{"compound": "pristine Mo(110)", "system": "surface Mo atom (bonded to 10 Mo, and to O of the adsorbate; 0.2 Å above the adsorbate-free surface's top heavy atom) beside intact adsorbed Hf(MeCp)2Me(OMe), coverage 0.65 per nm²", "method": "RPBE ΔSCF on r²SCAN+rVV10 geometries", "remark": "its lab check passed, but had no case like this; partly dissociated, with a bond stretched by over 18%; at best metastable, as a reacted form is lower", "BE(Mo 3d5/2) relative to the Fermi edge with single-line experimental calibration [eV]": 227.98, "E_B(Mo 3d5/2) − E_B(substrate Mo 3d5/2) [eV]": 0.09}